Simulation summary

[DFT (r2SCAN)] trigonal LiTi5C4O2 (P-3m1): density = 4.60 g/cm³, energy above competing phases = -1 meV/atom, cohesive energy = 6.73 eV/atom, states at Fermi level = 0.10 per eV per atom
[DFT (r2SCAN)] Y5Ni2Bi (I4/mcm): density = 6.39 g/cm³, energy above competing phases = 24 meV/atom, cohesive energy = 4.50 eV/atom, states at Fermi level = 0.85 per eV per atom
[DFT (r2SCAN)] monoclinic Ca2FePdH6 (C2/m): density = 3.88 g/cm³, energy above competing phases = 117 meV/atom, cohesive energy = 3.14 eV/atom
[DFT (r2SCAN)] tetragonal ZrTaC2 (P4/nmm): density = 10.24 g/cm³, energy above competing phases = 49 meV/atom, cohesive energy = 8.07 eV/atom, states at Fermi level = 0.21 per eV per atom
[r2SCAN+rVV10] tetragonal ordered Cs0.5K0.5I (P4/nmm): density = 3.51 g/cm³, energy above competing phases = 44 meV/atom, cohesive energy = 2.86 eV/atom
[DFT (r2SCAN)] TlSe-type In0.5Ga0.5Se (I4/mcm): density = 5.45 g/cm³, energy above competing phases = 100 meV/atom, cohesive energy = 3.16 eV/atom
[rev-vdW-DF2] trigonal Sr3La3Bi2Se4 (P-3m1): density = 6.14 g/cm³, energy above competing phases = 24 meV/atom, states at Fermi level = 0.27 per eV per atom
[r2SCAN+rVV10] trigonal AuSn2 (P-3m1): density = 9.93 g/cm³, energy above competing phases = 39 meV/atom, cohesive energy = 3.65 eV/atom, states at Fermi level = 0.39 per eV per atom; vs experiment: AuSn2 (ε, orthorhombic, Pbca): density 10.07 g/cm³
[r2SCAN+rVV10] cubic SbNOF6 (I213): density = 3.66 g/cm³, energy above competing phases = -67 meV/atom, cohesive energy = 3.68 eV/atom
[r2SCAN+D4] CdI2-type germanium ditelluride: density = 6.35 g/cm³, energy above competing phases = 135 meV/atom, states at Fermi level = 0.61 per eV per atom
[r2SCAN+rVV10] cubic LiCoGa2 (Fm-3m): density = 7.01 g/cm³, energy above competing phases = 61 meV/atom, cohesive energy = 3.40 eV/atom, states at Fermi level = 0.50 per eV per atom
[DFT (r2SCAN)] tetragonal Ni3BeZn2 (P4/mmm): density = 8.25 g/cm³, energy above competing phases = 6 meV/atom, cohesive energy = 3.77 eV/atom, states at Fermi level = 0.31 per eV per atom
[DFT (r2SCAN)] monoclinic HgSi2O5 (P21/c): density = 4.38 g/cm³, energy above competing phases = 33 meV/atom, cohesive energy = 5.33 eV/atom
[r2SCAN+rVV10] CsPbSb (P3m1): density = 6.08 g/cm³, energy above competing phases = 19 meV/atom, cohesive energy = 2.67 eV/atom
[r2SCAN+rVV10] tetragonal MgSb2 (P43212): density = 4.93 g/cm³, cohesive energy = 2.64 eV/atom
[DFT (r2SCAN)] La3TaV2O12 (C2/c): density = 5.99 g/cm³, energy above competing phases = 24 meV/atom, cohesive energy = 6.85 eV/atom